Q: What does r²SCAN give for Sr3OTe2 (C2/c)?
A: The magnetic moment is 0.00 μB per atom.